DFT results

* MoxCr1−xSi2 (x = 0.381) (P6222), random alloy: HSE06 K-valley conduction band energy relative to the VBM 1.50 eV